Computed values

## Mg3AuZn8 intermetallic (Cm, #8), neutral magnesium vacancy (V_Mg) (next to 3 Au, 1 Mg and 12 Zn), 36-atom host supercell
r2SCAN results
average outward displacement of the defect's nearest neighbors: -0.026 Å
maximum change in position of a host atom: 0.236 Å

## Ti2CuAl3 intermetallic (P3m1, #156), neutral aluminum on the titanium site (Al_Ti) (next to 3 Al, 3 Cu and 6 Ti), 24-atom host supercell
r2SCAN results
average outward displacement of the defect's nearest neighbors: -0.001 Å
maximum change in position of a host atom: 0.070 Å

## AsIn3Sb2 (P3m1, #156), neutral antimony vacancy (V_Sb) (site 4 of 4), 36-atom host supercell
r2SCAN results
average outward displacement of the defect's nearest neighbors: -0.513 Å
maximum change in position of a host atom: 0.973 Å

## AgZn7Ga4 intermetallic (P-3m1, #164), neutral zinc vacancy (V_Zn) (site 1 of 4), 48-atom host supercell
r2SCAN results
average outward displacement of the defect's nearest neighbors: -0.068 Å
maximum change in position of a host atom: 0.180 Å

## CaYPd8B2 (calcium yttrium palladium boride) (P-31m, #162), neutral boron vacancy (V_B), 36-atom host supercell
r2SCAN results
average outward displacement of the defect's nearest neighbors: -0.001 Å
maximum change in position of a host atom: 0.128 Å

## Rh2NiInC (rhodium nickel indium carbide) (P4/mmm, #123), neutral indium vacancy (V_In), 30-atom host supercell
r2SCAN results
average outward displacement of the defect's nearest neighbors: 0.061 Å
maximum change in position of a host atom: 0.110 Å

## SrCaPI (R3m), neutral P vacancy, 28-atom cell
r2SCAN results
average outward displacement of the defect's nearest neighbors: 0.087 Å
maximum change in position of a host atom: 0.131 Å

## Pt2Cu2Al intermetallic (R-3m, #166), neutral copper on the aluminum site (Cu_Al), 35-atom host supercell
r2SCAN results
average outward displacement of the defect's nearest neighbors: -0.014 Å
maximum change in position of a host atom: 0.035 Å

## Hf2Zr3Sb3 (hafnium zirconium antimonide) (P63/mcm, #193), neutral zirconium vacancy (V_Zr), 32-atom host supercell
r2SCAN results
average outward displacement of the defect's nearest neighbors: -0.117 Å
maximum change in position of a host atom: 0.245 Å

## La5Ru2Au intermetallic (Fmmm, #69), neutral gold on the ruthenium site (Au_Ru), 32-atom host supercell
r2SCAN results
average outward displacement of the defect's nearest neighbors: 0.120 Å
maximum change in position of a host atom: 0.201 Å

## Pt9Zn2Sn intermetallic (P4/mmm, #123), neutral platinum vacancy (V_Pt) (site 4 of 4), 24-atom host supercell
r2SCAN results
average outward displacement of the defect's nearest neighbors: -0.039 Å
maximum change in position of a host atom: 0.146 Å

## CdFRaSb (P4/nmm, #129), neutral radium on the cadmium site (Ra_Cd), 32-atom host supercell
r2SCAN results
average outward displacement of the defect's nearest neighbors: 0.193 Å
maximum change in position of a host atom: 0.264 Å

## Y2ZnAl3 (Fmmm), neutral Zn vacancy, 36-atom cell
r2SCAN results
average outward displacement of the defect's nearest neighbors: -0.052 Å
maximum change in position of a host atom: 0.156 Å

## Cr4SnSe8 (chromium tin selenide) (R-3m, #166), neutral selenium vacancy (V_Se) (site 1 of 2), 26-atom host supercell
PBEsol results
average outward displacement of the defect's nearest neighbors: 0.242 Å
maximum change in position of a host atom: 0.243 Å

## Pd3Sn2S2 (palladium tin sulfide) (I213, #199), neutral tin vacancy (V_Sn), 28-atom host supercell
r2SCAN results
remark: doubtful: the cells may differ in a second way, such as a distortion that only some of them made, so their differences needn't come from the stated change
average outward displacement of the defect's nearest neighbors: 0.099 Å
maximum change in position of a host atom: 0.317 Å

## ScTl2BiS4 (P2/m), neutral Tl vacancy (site 1 of 2), 32-atom cell
r2SCAN results
average outward displacement of the defect's nearest neighbors: 0.022 Å
maximum change in position of a host atom: 0.118 Å